Q: What does r²SCAN+rVV10//PBE0-D3(BJ) give for the gas-phase reaction Al(dmap)(CH3)2 → Al(CH3N(CH2)CH2CH(CH3)O)(CH3) + CH4 (dmap: 1-dimethylamino-2-propoxide) (remark: the same calculation in ωB97M-V missed its lab check on main-group barriers)?
A: The ΔH‡(298 K), single step is 222.2 kJ/mol.

Task: estimate the PBE0-D3(BJ)//ωB97X-D3(BJ) result for the gas-phase reaction MoOF4 + HOSiH2OSiH2OH → MoO(OSiH2OSiH2OH)F3 + HF (second reactant: a molecular model of a pair of neighbouring silanols; surface modeled: silica) (remark: not checked against measurements; a proton relay through the neighboring OH wasn't searched, and can be far lower).
Answer: 298 K activation enthalpy for the singlet channel measured from the separated-reactant asymptote -1.5 kJ/mol

Task: estimate the PBE0-D3(BJ) result for the gas-phase reaction Al(CH2CHCH2)(CH3)2 → Al(CH2CHCH)(CH3) + CH4 (remark: the same calculation in ωB97M-V missed its lab check on main-group barriers).
Answer: ΔH‡(298 K), single step 195.3 kJ/mol and single-step activation entropy at 298 K and 1 bar -12 J/(mol K)

Task: estimate the CCSD(T)//PBE0-D3(BJ) result for the gas-phase reaction SnH3(NEtMe) → SnH2 + HNEtMe (remark: not checked against measurements).
Answer: one-step activation enthalpy at 298 K 179.3 kJ/mol